At the ωB97X-D3(BJ) level, gaseous SbH(iPr)2⁻ (doublet, anion of: hydridodiisopropylantimony) (remark: the ion is at best metastable) shows a distance from the antimony centre to a ligand hydrogen atom of 1.756 Å, a distance from the antimony centre to a ligand carbon atom of 2.303 Å, a ∠C–Sb–C of 136 deg, a smallest ∠(C–Sb–H) of 82 deg and a largest C–Sb–H bond angle of 83 deg.